Formula & Space group & System & Functional & Remark & Result \\
\hline
ScCp3 adsorbed on Al/Sc-terminated Al3Sc(111) precovered with 6.9 CH3 per nm² & - & 2.03 nm² cell & RPBE//rev-vdW-DF2 & the same calculation in rev-vdW-DF2 missed its lab check on clean surfaces; it binds differently on the clean surface & shift in adsorption energy vs. the clean surface (positive if weaker) 0.58 eV \\
the reaction Hf(N(CH3)2)(NH2)(Cp)* → Hf(NH2)(Cp)* + N(CH3)2* on Hf/N-terminated HfN(100) & - & - & harmonic transition-state theory on r2SCAN+rVV10//rev-vdW-DF2 & the same calculation in rev-vdW-DF2 missed its lab check on barriers & log10 kf(200 °C) in s⁻¹ 2.0; log10 kf(300 °C) in s⁻¹ 3.9; log10 kf(400 °C) in s⁻¹ 5.3; log10 of the backward rate constant in site⁻¹ s⁻¹ at 300 °C and unit coverages 5.1 \\
Σ3 (111)[1-10] symmetric tilt grain boundary in fluorite CoSi2 & - & pulled along its normal at 0 K with the lateral lattice held, 30-site bicrystal 3.8 Å across at its narrowest with boundaries 15 Å apart, 450 eV cutoff, strain counted from the clean bicrystal's length, tension positive & DFT-r2SCAN & a lower structure of the boundary may exist; the cell has a further fault beside this boundary; not fully relaxed & normal stress σ at a strain of 14.25% 17.3 GPa; normal stress σ at a strain of 15% 16.0 GPa \\
SiCl4 adsorbed on the Br-precovered Si-terminated C54-TiSi2(111) surface (8.8 Br/nm²) & - & 1.36 nm² cell & rev-vdW-DF2 & the surface itself rearranges; the layer has a lower arrangement that the search missed; may include a further rebuilding of the surface; the layer is metastable & r_max(Cl–Si), adsorbate-internal bonds 2.04 Å \\
reaction Mo((CH3)3CN)2(N(CH3)2)2* → Mo((CH3)3CN)2(N(CH3)2)* + N(CH3)2* on Mo(110) precovered with 2.3 (CH3)3CN per nm² & - & 1.75 nm² cell & RPBE//rev-vdW-DF2 & - & TS energy vs. gas-phase reactant 4.28 eV; difference in gas-referenced transition-state energy between the covered and clean surfaces (covered − clean) 4.07 eV \\
Ga–O bond cleavage in GaF2(H2O)-OGa(OH)2(H2O) (a cluster model of Ga2O3) by H3PO4 in aqueous solution & - & 3 further explicit waters, etchant at 1 mol/L, a path on which the metal first binds the new group & PBE0-D3(BJ)/SMD//B3LYP-D4 & this method missed its lab check; includes the metal's uptake of water; the metal may hold too few waters; forms with a further bridge, which can be much lower, were left out & ΔG(separated reactants → reactant complex) at 25 °C -32.5 kJ/mol; activation free energy from the separated reactants to the first transition state (Ga–O bond formation) at 25 °C -10.8 kJ/mol; relative free energy of the pre-cleavage intermediate carrying a new non-aqua ligand on the metal (25 °C, sum of isolated reactants set to zero) -47.6 kJ/mol; Gibbs free energy of TS2 (Ga–O bond cleavage) relative to the separated reactants at 25 °C -15.2 kJ/mol; Gibbs free energy of the product complex relative to the separated reactants at 25 °C -43.6 kJ/mol \\
N adsorbed on Si/Ti-terminated TiSi(210) & - & axes b < c < a, the most weakly bound atom of an adsorbed layer of 10.3 N atoms/nm² (10 per cell), with the others left on the surface, most stable site & rev-vdW-DF2 & the layer reconstructs the surface, and other reconstructions may be lower; metastable, as a structure with one of the layer's atoms under the surface lies lower & ν_min(N) (lowest of 3 modes, fixed host) 405 cm-1; frequency ν of the second stiffest of the three localized N modes with the host held fixed 431 cm-1; ν_max(N) (highest of 3 modes, fixed host) 666 cm-1 \\
amorphous In-Ga-Zn oxide (In:Ga:Zn = 1:2:1) & - & O atom (bonded to 1 In and 2 Ga; 2.59 Å from the defect) at interstitial H (charge -1; as H on metal; nearest metals Ga at 1.6 Å, Ga at 1.8 Å, Ga at 2.8 Å, In at 3.0 Å and Ga at 3.2 Å) & DFT-r2SCAN & such values missed their lab check; a learned potential made the glass; usually not the lowest form at this charge & ¹⁷O quadrupole coupling C_Q (eQV_zz/h) 3.94 MHz; quadrupolar asymmetry parameter ηQ 0.52 \\
Se-for-N substitution at a threefold N bonded to two Al and one Ga, close to the interface between Si3N4 and the polar faces of Al0.25Ga0.75N & - & 1.0 Å into the Al0.25Ga0.75N from interface 2, the N face, (000-1), of Al0.25Ga0.75N against Si3N4 & TASK & one site in one model; shallow levels aren't counted; the carrier is trapped on other atoms nearby; its depth differs with its charge & thermodynamically stable charge state for EF at the Al0.25Ga0.75N valence band maximum 2 e; charge state with the lowest formation energy for EF at the CBM of Al0.25Ga0.75N 0.00 e \\
HfF4(100) & - & ligand transfer F* + WCl6 → Cl* + WFCl5, which hands Cl to a top Hf atom (originally bonded to 6 F), 1.52 nm² cell & r2SCAN+rVV10 & - & chlorine-hafnium distance in the transition-state geometry, for the bond that forms 2.53 Å; tungsten-fluorine distance in the transition-state geometry, for the bond that forms 2.59 Å; r(W-Cl) at the TS, bond broken 2.83 Å; r(F-Hf) at the TS, bond broken 1.95 Å; ν_imag of the transition state (lower bound) 52 cm-1 \\
α-arsenic telluride & - & Co-on-As substitution (Co(As)), on the 4i site with 6 Te neighbours at a mean 2.88 Å & DD-RSH-CAM & a further charge may be stable; this method missed its lab check & highest thermodynamically stable charge state 0.00 e; lowest value of q among the stable charge states -1 e \\
Al (aluminum) & No. 225 & pair of substitutional titanium (replacing aluminum) and interstitial boron atoms, 108-site supercell, 3.18 Å apart, sharing 3 host neighbours, B beside 6 Al & RPBE on rescaled r2SCAN geometries & not checked against measurements; the interaction reaches far, so further shells and periodic images may matter & binding energy Eb (positive values indicate an attractive interaction) -0.206 eV \\